## LiInS2 in P3m1
PBEsol+D3(BJ) results
electron band mass: 0.17 mₑ

## WMo3S8 in Pmm2, +1% biaxial strain in the (010) plane
rev-vdW-DF2 results
remark: doubtful
electron band mass: 0.74 mₑ

## ordered Cd0.5Mg0.5Al2O4 in F-43m
PBE results
electron band mass: 0.33 mₑ

## SnGeSiS6 in Cc, biaxially strained by -3% in the (001) plane
PBE results
electron band mass: 0.53 mₑ

## GaAlS3 in Cm
PBE+D3(BJ) results
remark: doubtful
electron band mass: 0.59 mₑ

## InAl2BN4 in Pm
PBE results
electron band mass: 0.28 mₑ

## ScZnInO4 in R3m
LDA results
electron band mass: 0.25 mₑ

## PbZrO3 in Amm2, biaxially strained by -1.6% in the (001) plane
LAK results
electron band mass: 0.37 mₑ

## ScInN2 in P4/mmm, +0.5% uniaxial strain along [110]
LDA results
remark: doubtful
electron band mass: 0.23 mₑ

## LiH2AlCO5 in Imma
PBE+D3(BJ) results
electron band mass: 2.00 mₑ

## Sc2AlN3 in C2/m
mBJ results
electron band mass: 0.38 mₑ

## Ba3ZrTi2O9 in Cmm2, +1.6% (100) biaxial strain, out-of-plane dimension fixed
PBEsol results
electron band mass: 0.64 mₑ

## Ga4SeS3 in P3m1, +0.75% biaxial strain in the (0001) plane
LDA results
electron band mass: 0.15 mₑ

## InGaN2 in P63mc
rSCAN results
electron band mass: 0.10 mₑ

## MgBiVO5 in P21/c, +2.4% biaxial strain in the (001) plane
PBEsol results
remark: doubtful
electron band mass: 2.76 mₑ

## PbSnO3 in Pm-3m, at 5 GPa
WC results
electron band mass: 0.23 mₑ